First-principles data

Formula & System & Theory & Remark & Initial-state O 1s binding-energy shift (relative to its element's mean in the defect-free film) [eV] & Initial-state O 1s binding-energy shift (relative to the same atom without the defect) [eV] \\
\hline
amorphous InGaZnO4 & O atom (bonded to 3 In and 1 Zn; 3.36 Å from the defect) at interstitial H (charge +1; as a hydroxyl; nearest metals Ga at 2.4 Å, Ga at 2.6 Å, In at 2.7 Å, In at 2.8 Å and In at 2.8 Å) & r2SCAN & not checked against measurements; a learned potential made the glass; without the cell's charged background, about 0.2 eV higher per unit of positive charge; with the core hole its sign may differ & 0.55 & 0.36 \\